Calculations on orthorhombic Al2InP3 [Pmn2_1, no. 31] with r2SCAN yield a v_t (polycrystal) of 3.729 km/s and an elastic Debye temperature θ_D of 440.3 K.
Calculations on orthorhombic CuNiPtSc [Pmmm, no. 47] with HSE06 yield an atomic volume of 14.1 Å³/atom.
With r2SCAN, we obtain for rhombohedral ordered AlP0.2Sb0.8 [R3m, no. 160] (at p = 3 GPa) a lowest zone-center optical phonon frequency (negative if imaginary) of 40.01 cm⁻¹, an average lattice thermal conductivity at 300 K of 27.30 W m-1 K-1, a lattice thermal conductivity perpendicular to the c axis at 300 K of 29.64 W m-1 K-1 and an average lattice thermal conductivity of the isotopically pure crystal at 300 K of 27.75 W m-1 K-1.
With r2SCAN+rVV10+SOC, we obtain for VMoSe3Te [P3m1] a max. atomic spin moment m_s of 1.193 μB and a maximum absolute local orbital moment of 0.009 μB.